First-principles data

compound	method	mean bond length at the Mg site for 6-fold coordination [Å]
clinoenstatite-type MgGeO3	PBEsol	2.096